At the DFT (r2SCAN) level, the (11-20) surface of Co4Rh3 (R-3m, #166) (slab thickness = 3.9 Å) shows a magnetic moment of 1.67 μB per atom. At the DFT-LDA level, Te substituting for As in K4Na2AsBi (P-6m2) (1 in 4) (remark: doubtful) shows a net spin moment of the cell of 0.002 μB and a largest spin moment on one atom of 0.000 μB. According to r2SCAN+D3(BJ)-ATM, the (010) surface of Al2As2GaSb (Imm2, #44) (slab thickness = 6.2 Å) has an electron affinity of 4.67 eV. According to optB88-vdW+SOC, CrRu2V (P4/mmm, #123) has a density of states within about 0.4 eV of the Fermi level of 1.262 states/eV per atom, a largest spin moment on one atom of 2.142 μB and a largest orbital moment on one atom, in size of 0.014 μB. According to DFT (r2SCAN), the (001) surface of Al2AuCa (Cmcm, #63) (slab thickness = 3.5 Å) has a work function of 3.92 eV. According to hybrid DFT (HSE06), β-HfMo2O8 (C2/c) has a theoretical widest gap near the Fermi level of 4.443 eV and a theoretical gap between filled and empty levels of 4.443 eV. According to sX-LDA, the (100) surface of monoclinic HfO2 (P21/c) (5.0 Å film) has a theoretical band gap of 4.79 eV. Experiment gives bulk HfO2 (monoclinic, P21/c) a band gap of 6.0 eV (approximate). At the hybrid DFT (HSE06) level, the (110) surface of L-FMg2N (slab thickness = 7.4 Å) shows a mean distance to the nearest neighbour of 1.993 Å, a distance between the film's outermost nuclei of 5.740 Å and a shortest distance between two atoms of 1.933 Å. According to DFT (r2SCAN), substitutional Fe on the Ga site (site 3 of 5) in As4BGa7Sb4 (Amm2, #38) (1-in-14 replacement) (remark: doubtful: the moment doesn't fit the electron count, so bands are partly filled on this k-mesh) has a net spin moment of the cell of 3.593 μB and a largest spin moment on one atom of 3.203 μB. At the DFT (PBEsol) level, L12 FeNi3 (remark: doubtful: the cell and its end members may not have kept one structure) shows an energy of mixing from Ni and Fe in the Fm-3m structure of -96.07 meV/atom. At the DFT (PBEsol) level, the (110) surface of Ni4Pd4Rh (I4/mmm, #139) (slab thickness = 11.2 Å) shows a surface energy of 1.94 J/m². According to DFT (PBEsol), the (010) surface of LaCuO3 (Pbcm) (12.6 Å film) has an ionization energy of 4.73 eV.